Calculated properties

MS-PBEl predicts that In3AsS2 [Immm] (on the lattice of Sc3AsS2) has a DOS within ~0.2 eV of E_F of 0.248 states/eV per atom. PBEsol predicts that hexagonal ordered PdIn₀.₅Al₀.₅ [#194] has a DOS within ~0.2 eV of E_F of 0.314 states/eV per atom, a Voigt–Reuss–Hill shear modulus of 48.11 GPa, an E_VRH of 129.4 GPa, an energy difference ΔE with respect to the P4/mmm phase of 52.97 meV per atom, a Hill-averaged Poisson ratio of 0.345 and a longitudinal wave speed c_L in a polycrystal of 4.789 km s⁻¹. rMS-RPBEl predicts that orthorhombic titanium niobium boride TiNb₂B₄ [#71] has a DOS within ~0.2 eV of E_F of 0.184 states/eV per atom. HSE06 gives tetragonal Zr-Ti-Ni compound Zr₂TiNi [#123] a DOS within ~0.2 eV of E_F of 0.727 states/eV per atom and an average electron speed at the Fermi level of 4.230 10⁵ m/s. r2SCAN gives rhombohedral hafnium gallium nitride Hf₂GaN [#166] a DOS within ~0.2 eV of E_F of 0.344 states/eV per atom, an average electron speed at the Fermi level of 5.585 10⁵ m/s, a polarization-averaged intraband plasma energy of 4.686 eV, an in-plane Drude plasma frequency of 4.829 eV, a Drude ħω_p (c-axis component) of 4.384 eV and an orientationally averaged ρλ figure of merit of 15.32 10⁻¹⁶ Ω m². LDA gives trigonal HfPtSSe₃ [#156] (external pressure of 3 GPa) a DOS within ~0.2 eV of E_F of 0.152 states/eV per atom. LDA (VWN) predicts that Hf3Zn2Ga [P-3m1] has a DOS within ~0.2 eV of E_F of 0.693 states/eV per atom. LAK predicts that cubic Nb-Co-Cu compound NbCo₂Cu [#225] (with the lattice vectors of NbCo₂Al) has a DOS within ~0.2 eV of E_F of 0.918 states/eV per atom, an average electron speed at the Fermi level of 3.051 10⁵ m/s, a spin polarization near E_F of -20.85 % and a maximum site-projected spin moment of 1.818 Bohr magnetons. HSE06 predicts that BaPd2Ge [R-3m] has a DOS within ~0.2 eV of E_F of 0.519 states/eV per atom. PBEsol gives NbIr2Cu [P4/mmm] a DOS within ~0.2 eV of E_F of 0.255 states/eV per atom, an average electron speed at the Fermi level of 4.987 10⁵ m/s, a Voigt–Reuss–Hill shear modulus of 125.1 GPa, an E_VRH of 327.0 GPa, a C11 of 403.5 GPa and a C12 of 205.5 GPa. rev-vdW-DF2 gives hexagonal HfZrCTe [#186] a DOS within ~0.2 eV of E_F of 0.235 states/eV per atom. PBEsol gives rhombohedral Sb₃Se₂ [#166] (biaxial ε_∥ = -2.4%, (0001) plane) a DOS within ~0.2 eV of E_F of 0.546 states/eV per atom and an average of the two in-plane principal stresses (tension taken as positive) of -1.520 GPa. WC gives monoclinic InGaAl₂N₃Sb [#6] (with the lattice vectors of InGaAl₂N₃As) a DOS within ~0.2 eV of E_F of 0.202 states/eV per atom. HSE06 predicts that tetragonal Mn-Zn-Sn compound MnZnSn [#129] (with the lattice vectors of MnZnGe) has a DOS within ~0.2 eV of E_F of 0.304 states/eV per atom, a spin polarization near E_F of -33.55 % and a maximum site-projected spin moment of 4.034 Bohr magnetons. PBEsol gives hexagonal yttrium silicide YSi₂ [#191] ([0001]–[11̄00] shear strain: +2.4%) a DOS within ~0.2 eV of E_F of 0.577 states/eV per atom, an average electron speed at the Fermi level of 6.969 10⁵ m/s, a strain energy E_s of 1.601 meV per atom and a shear stress σ_s of 1.206 GPa. PBEsol gives trigonal silver antimonide AgSb₂ [#164] (with the lattice vectors of CdSb₂) a DOS within ~0.2 eV of E_F of 0.481 states/eV per atom, an average electron speed at the Fermi level of 8.091 10⁵ m/s, a polarization-averaged intraband plasma energy of 6.733 eV, an in-plane Drude plasma frequency of 7.013 eV, a Drude ħω_p (c-axis component) of 6.133 eV and an orientationally averaged ρλ figure of merit of 11.55 10⁻¹⁶ Ω m². optB86b-vdW predicts that tetragonal Pd-Rh-Al compound Pd₂RhAl [#123] has a DOS within ~0.2 eV of E_F of 0.946 states/eV per atom and an average electron speed at the Fermi level of 3.721 10⁵ m/s. LAK predicts that tetragonal Ta-Zr-Cr-Ru compound TaZrCrRu [#99] has a DOS within ~0.2 eV of E_F of 0.489 states/eV per atom, an average electron speed at the Fermi level of 4.340 10⁵ m/s, a spin polarization near E_F of -65.30 % and a maximum site-projected spin moment of 1.643 Bohr magnetons. HSE06 gives orthorhombic W-Au compound WAu₅ [#65] (with the lattice vectors of WIr₅) a DOS within ~0.2 eV of E_F of 0.630 states/eV per atom. HSEsol gives MgNb2Ni3 [P4/mmm] (+1.6% biaxial strain in the (001) plane, other dimensions held) a DOS within ~0.2 eV of E_F of 0.498 states/eV per atom, a strain energy E_s of 8.132 meV per atom and an average of the two in-plane principal stresses (tension taken as positive) of 5.789 GPa. AM05 predicts that rhombohedral TiRuCN [#166] has a DOS within ~0.2 eV of E_F of 0.756 states/eV per atom. PBEsol+SOC predicts that tetragonal scandium tin telluride ScSnTe [#129] has a DOS within ~0.2 eV of E_F of 0.512 states/eV per atom. r2SCAN+SOC predicts that rhombohedral silver tin antimonide Ag₂SnSb [#160] has a DOS within ~0.2 eV of E_F of 0.386 states/eV per atom and an average electron speed at the Fermi level of 8.351 10⁵ m/s. OFR2 gives tetragonal strontium nickel arsenide SrNi₂As₂ [#139] (under biaxial strain of +3% in the (100) plane, other dimensions fixed) a DOS within ~0.2 eV of E_F of 0.643 states/eV per atom, a strain energy E_s of 14.70 meV per atom and an average of the two in-plane principal stresses (tension taken as positive) of 4.545 GPa. r2SCAN gives orthorhombic Au-Ag-Cu compound AuAgCu [#44] a DOS within ~0.2 eV of E_F of 0.257 states/eV per atom, an average electron speed at the Fermi level of 11.59 10⁵ m/s, a polarization-averaged intraband plasma energy of 8.300 eV and an orientationally averaged ρλ figure of merit of 8.819 10⁻¹⁶ Ω m². r2SCAN gives hexagonal palladium platinum germanide PdPtGe [#186] a DOS within ~0.2 eV of E_F of 0.312 states/eV per atom, a polarization-averaged intraband plasma energy of 6.404 eV, an in-plane Drude plasma frequency of 6.546 eV, a Drude ħω_p (c-axis component) of 6.110 eV, an orientationally averaged ρλ figure of merit of 11.08 10⁻¹⁶ Ω m² and an ab-plane ρ × λ of 10.77 10⁻¹⁶ Ω m². PBEsol predicts that tetragonal Al-Hf-Zn compound AlHfZn [#107] (with the lattice vectors of MgHfZn) has a DOS within ~0.2 eV of E_F of 0.572 states/eV per atom, an average electron speed at the Fermi level of 4.923 10⁵ m/s, a polarization-averaged intraband plasma energy of 4.843 eV, an in-plane Drude plasma frequency of 5.031 eV, a Drude ħω_p (c-axis component) of 4.443 eV and an orientationally averaged ρλ figure of merit of 11.97 10⁻¹⁶ Ω m². WC predicts that cubic Ti-Ni-Co compound TiNiCo₄ [#216] (remark: doubtful) has a DOS within ~0.2 eV of E_F of 1.552 states/eV per atom, a spin polarization near E_F of -71.93 % and a maximum site-projected spin moment of 1.418 Bohr magnetons. r2SCAN+SOC predicts that TaWSSe3 [P3m1] has a DOS within ~0.2 eV of E_F of 0.401 states/eV per atom. r2SCAN+rVV10 gives rhombohedral Ba-Sr-Pd-Ga compound BaSrPdGa [#160] (external pressure of 2 GPa) a DOS within ~0.2 eV of E_F of 1.028 states/eV per atom and an average electron speed at the Fermi level of 3.113 10⁵ m/s. HSE06 predicts that rock-salt HfN [Fm-3m] (+3.6% shear strain between [110] and [001]) has a DOS within ~0.2 eV of E_F of 0.256 states/eV per atom, an average electron speed at the Fermi level of 12.48 10⁵ m/s, a strain energy E_s of 5.459 meV per atom and a shear stress σ_s of 4.540 GPa. SG4 gives orthorhombic ZrPdGeSi [#31] a DOS within ~0.2 eV of E_F of 0.262 states/eV per atom.